r2SCAN meta-GGA run on orthorhombic Co₆MoNb [Pmm2, no. 25], tungsten substitutional on molybdenum, 1 in every 4 substituted finished: lattice constant a = 4.191 Å, lattice constant b = 4.997 Å, lattice constant c = 4.537 Å, mean distance from the doped site to its 12 nearest neighbours = 2.567 Å, change in volume per atom = -0.024 %